Computed values

ωB97M-V//r2SCAN+rVV10 predicts that the reaction Ge2H6 → GeH3* + GeH3* (opening one of the surface's Si-O bonds) on dried non-crystalline SiO₂ featuring exposed, strained Si sites and free OH groups at an areal density of 1.4 nm⁻² (simulation cell cross-section 1.45 nm²) (remark: not checked against measurements; one patch of a glass that a learned potential made; the slab has a lower form) has a reaction energy (from the separated reactants to the adsorbed products) of -0.69 eV. DFT (r2SCAN) predicts that a Ga atom (neighbours O at 1.86, 1.87, 1.99 and 2.02 Å; H at 1.65 Å; nearest metal Zn at 2.93 Å; 1.65 Å from the defect) at an O vacancy holding one H (charge -1; as H on metal; the missing O was bonded to 3 In and 1 Ga; nearest metals Ga at 2.0 Å, Ga at 2.2 Å, In at 2.3 Å, In at 2.3 Å and In at 2.9 Å) in InGaZnO₄ in the amorphous phase (remark: such values missed their lab check; a learned potential made the glass; metals trap two of the electrons, and in HSE06 such forms are almost never as stable as charge +1; includes a lasting rearrangement of the glass) has a quadrupole coupling C_Q of ⁷¹Ga of -24.3 MHz and a field-gradient asymmetry η of 0.66. RPBE ΔSCF on r2SCAN+rVV10 geometries gives a Ga atom (in C4H10Ga; bonded to 2 C, and to 3 Ru of the surface) of reacted GaEt3 (split into C4H10Ga (on Ru) and C2H5 (on Ru)) on Ru(0001), with a quarter layer of O in hcp hollows (2×2) (coverage 0.99 per nm²) (remark: its lab check passed, but had no case like this; its calibration, in a metal, may not carry over; other products may be lower) a core-level Ga 2p3/2 binding energy (from the Fermi level, calibrated to one measured line) of 1115.93 eV. DD-r2SCAN gives the F-H pair (F_O–Hᵢ) in monoclinic HfO₂ (O site surrounded by 3 Hf atoms averaging 2.08 Å away, m_tot(q = +1) = 1 μB, m_tot(q = 0) = 0 μB, q = +1 not in its ground-state configuration) (remark: one charge is never the lowest (negative U); one vibration describes it poorly; such values missed their lab check) a Huang Rhys factor (charge +1, from the geometry of charge 0) of 50, an effective phonon energy (charge +1, along the +1/0 configuration coordinate) of 32 meV, a Huang Rhys factor (charge 0, from the geometry of charge +1) of 48, an effective phonon energy (charge 0, along the +1/0 configuration coordinate) of 47 meV and an emission width at 0 K (electron capture at charge +1) of 0.66 eV. scalar-relativistic ωB97M-V gives a neutral N atom interacting with a neutral Fe atom in vacuum (classical trajectories on the repulsive branch of the lowest potential curve found, at the stated c.m. energy) (remark: not checked against measurements) a momentum-transfer cross section (at 100 eV) of 1.82 Å², a momentum-transfer cross section (at 300 eV) of 1.10 Å², a momentum-transfer cross section (at 1000 eV) of 0.544 Å² and a momentum-transfer cross section (at 3000 eV) of 0.227 Å². harmonic transition-state theory on r2SCAN+rVV10//rev-vdW-DF2 predicts that the decomposition of surface-bound SiHCl to surface-bound SiH and chlorine adatom on Mo(111) (remark: the same calculation in rev-vdW-DF2 missed its lab check on barriers; no saddle, as the path falls straight to the products; a reactant or product has no intact minimum) has a log10 of the backward rate constant in s⁻¹ (300 °C, per site at unit coverages) of -5.1. ωB97M-V//ωB97X-D3(BJ) predicts that gaseous SnH2(iPr)⁻ (anion of: dihydrido(isopropyl)tin) has a ground-state spin multiplicity of 1. B2GP-PLYP-D3(BJ)//ωB97X-D3(BJ) gives gaseous AsCl2(OtBu) (name: (tert-butoxy)dichloroarsine) (remark: not checked against measurements) a vertical ionization energy of 10.17 eV, an adiabatic electron affinity of 1.42 eV and an anion vertical detachment energy of 3.29 eV.